Calculated properties

| formula | space group | system | theory | result |
|---|---|---|---|---|
| Mo3TaS6Se2 | #6 | - | PBE+D3(BJ) | lattice constant a 5.574 Å; cell parameter along the b axis 3.220 Å; c-axis length 12.20 Å; interaxial angle β in the conventional cell 90.21 degrees |
| ScInSi2O7 | C2 | Mg substituting for In, 1 in 4 | DFT (r2SCAN) | lattice constant a 6.530 Å; cell parameter along the b axis 8.586 Å; c-axis length 4.705 Å; ⟨d_NN⟩ (dopant site, 6-fold coordination) 2.139 Å; ΔV/V (per-atom volumes) -0.589 % |